Calculated properties

Within r²SCAN, monoclinic V5Mo2 (C2/m, No. 12) is found to have a mean Bader charge (V) of 0.37 e and a mean Bader charge (Mo) of -0.93 e.